Formula & Symmetry & System & Method & Largest spin moment on one atom [μB] \\
\hline
tetragonal Na$_2$RbCsS$_2$ & P4mm & v$_\text{Na}^{0}$, 48-atom supercell & DD-r2SCANH & 0.192 \\